Calculated properties

WSnS2Te2 in Cm | DFT (LDA) | DOS near E<sub>F</sub> (about ±0.2 eV): 0.362 states/eV per atom